Computed values

* Hg3FeO2F6 in R-3m, No. 166: r²SCAN+U+rVV10 sizes of spin moments (with spin-orbit coupling, Fe) 4.05 μB, sizes of spin moments (with spin-orbit coupling, O) 0.27 μB, net spin moment (with spin-orbit coupling) 5.41 μB per formula unit
* RbNpH2Br8 in P-1, No. 2: r²SCAN+rVV10 sizes of spin moments (with spin-orbit coupling, Np) 2.16 μB
* Ce2I3Br2 in C2/m, No. 12: r²SCAN+U sizes of spin moments (with spin-orbit coupling, Ce) 1.38 μB, net spin moment (with spin-orbit coupling) 2.98 μB per formula unit
* TlFeMo2O8 in Pnma, No. 62: r²SCAN+U sizes of spin moments (with spin-orbit coupling, Fe) 4.03 μB
* MnAgAu6 in Amm2, No. 38: r2SCAN sizes of spin moments (with spin-orbit coupling, Mn) 4.39 μB
* Rb3PaU2S6 in C2/m, No. 12: r²SCAN+rVV10 sizes of spin moments (with spin-orbit coupling, Pa) 1.00 μB, sizes of spin moments (with spin-orbit coupling, U) 2.40 μB
* K2CdPuS4 in P2/m, No. 10: r²SCAN+rVV10 sizes of spin moments (with spin-orbit coupling, Pu) 3.81 μB, net spin moment (with spin-orbit coupling) 3.85 μB per formula unit
* W2MnRh9 in P4/mmm, No. 123: r2SCAN sizes of spin moments (with spin-orbit coupling, Mn) 3.93 μB, net spin moment (with spin-orbit coupling) 3.96 μB per formula unit
* Rb2LiCmCl6 in Fm-3m, No. 225: r²SCAN+rVV10 sizes of spin moments (with spin-orbit coupling, Cm) 6.47 μB, net spin moment (with spin-orbit coupling) 6.83 μB per formula unit
* MnSn2SbSe5 in Cmc21, No. 36: r²SCAN+rVV10 sizes of spin moments (with spin-orbit coupling, Mn) 3.76 μB
* Pu2Br2Cl3 in C2/m, No. 12: r²SCAN+U sizes of spin moments (with spin-orbit coupling, Pu) 5.01 μB, net spin moment (with spin-orbit coupling) 10.73 μB per formula unit
* FeSn4 in I4/mmm, No. 139: r2SCAN sizes of spin moments (with spin-orbit coupling, Fe) 2.21 μB, net spin moment (with spin-orbit coupling) 1.80 μB per formula unit
* Tl3Pu2ZrS6 in C2/m: r²SCAN+rVV10 sizes of spin moments (with spin-orbit coupling, Pu) 4.66 μB, sizes of spin moments (with spin-orbit coupling, Zr) 0.20 μB, net spin moment (with spin-orbit coupling) 10.64 μB per formula unit
* Ba4NiI3 in P2/c, No. 13: r²SCAN+rVV10 sizes of spin moments (with spin-orbit coupling, Ni) 0.35 μB
* K2CrU2Se6 in C2/m, No. 12: r²SCAN+rVV10 sizes of spin moments (with spin-orbit coupling, Cr) 3.18 μB, sizes of spin moments (with spin-orbit coupling, U) 2.14 μB, net spin moment (with spin-orbit coupling) 7.77 μB per formula unit
* HgRuBr2F4 in C2/m, No. 12: r²SCAN+rVV10 sizes of spin moments (with spin-orbit coupling, Ru) 1.14 μB
* NiPtF2 in R-3m, No. 166: r²SCAN+U+rVV10 sizes of spin moments (with spin-orbit coupling, Ni) 1.71 μB, sizes of spin moments (with spin-orbit coupling, Pt) 0.41 μB, net spin moment (with spin-orbit coupling) 2.40 μB per formula unit
* VPt12Ga3 in P4/mmm: r2SCAN sizes of spin moments (with spin-orbit coupling, V) 1.27 μB
* Cs2CaPuI6 in Fm-3m, No. 225: r²SCAN+U sizes of spin moments (with spin-orbit coupling, Pu) 5.50 μB, net spin moment (with spin-orbit coupling) 5.88 μB per formula unit
* Na2Pb2OsO6 in C2/m: r2SCAN sizes of spin moments (with spin-orbit coupling, Os) 0.89 μB, net spin moment (with spin-orbit coupling) 1.88 μB per formula unit
* GeMoTe6 in C2/m, No. 12: r²SCAN+rVV10 sizes of spin moments (with spin-orbit coupling, Mo) 0.90 μB, net spin moment (with spin-orbit coupling) 1.08 μB per formula unit
* LiBiNpS4 in Imma: r²SCAN+rVV10 sizes of spin moments (with spin-orbit coupling, Np) 2.79 μB
* RbCmCl4 in P-1: r²SCAN+rVV10 sizes of spin moments (with spin-orbit coupling, Cm) 6.51 μB
* Fr3Hg2F9 in P-3m1, No. 164: r2SCAN sizes of spin moments (with spin-orbit coupling, Hg) 0.22 μB
* TlBeCrS3 in Cmcm: r2SCAN sizes of spin moments (with spin-orbit coupling, Cr) 2.77 μB
* Rb4Ce3USe8 in R-3m, No. 166: r²SCAN+rVV10 sizes of spin moments (with spin-orbit coupling, Ce) 1.03 μB, sizes of spin moments (with spin-orbit coupling, U) 2.51 μB, net spin moment (with spin-orbit coupling) 5.86 μB per formula unit
* Ba2GdPaO6 in Fm-3m: r2SCAN sizes of spin moments (with spin-orbit coupling, Gd) 6.80 μB, net spin moment (with spin-orbit coupling) 6.97 μB per formula unit
* Ni4IrCu in C2/m: r2SCAN sizes of spin moments (with spin-orbit coupling, Ir) 0.58 μB, net spin moment (with spin-orbit coupling) 3.14 μB per formula unit
* Ra2LuReO6 in Fm-3m: r2SCAN sizes of spin moments (with spin-orbit coupling, Re) 0.83 μB
* KPu2SnCl8 in P2/m: r²SCAN+U sizes of spin moments (with spin-orbit coupling, Pu) 4.97 μB, net spin moment (with spin-orbit coupling) 10.73 μB per formula unit
* Fe4Rh5Ir4 in I4/m, No. 87: r2SCAN sizes of spin moments (with spin-orbit coupling, Fe) 3.25 μB, sizes of spin moments (with spin-orbit coupling, Ir) 0.17 μB
* Nb3I7Br in Cm: r²SCAN+rVV10 sizes of spin moments (with spin-orbit coupling, Nb) 0.18 μB